Ti₂In₅ [P4/mbm] by r²SCAN => imaginary part of the interband dielectric function at 3 eV 18, imaginary part of the interband dielectric function at 5 eV 8.1
Ir2SnSb [Pmc21] by r²SCAN => imaginary part of the interband dielectric function at 3 eV 13, imaginary part of the interband dielectric function at 5 eV 12
La₂AsSe [I4₁/amd] by r2SCAN+rVV10 => imaginary part of the interband dielectric function at 0.5 eV 3.7, imaginary part of the interband dielectric function at 0.75 eV 0.99, imaginary part of the interband dielectric function at 1 eV 0.40, imaginary part of the interband dielectric function at 1.25 eV 0.23, imaginary part of the interband dielectric function at 1.5 eV 0.26, imaginary part of the interband dielectric function at 2 eV 1.7
Co₂ZnSi [Fm-3m] by r²SCAN => imaginary part of the interband dielectric function at 0.5 eV 17, imaginary part of the interband dielectric function at 0.75 eV 22, imaginary part of the interband dielectric function at 1 eV 25, imaginary part of the interband dielectric function at 1.25 eV 23, imaginary part of the interband dielectric function at 1.5 eV 20, imaginary part of the interband dielectric function at 2 eV 16